Computed values

MgCdZn2Te4 (I-4), neutral Zn vacancy, Zn-rich by r²SCAN → formation enthalpy 3.00 eV
K6PtSb2 (R-3m, no. 166) by r2SCAN+rVV10 → heat of formation -0.47 eV atom⁻¹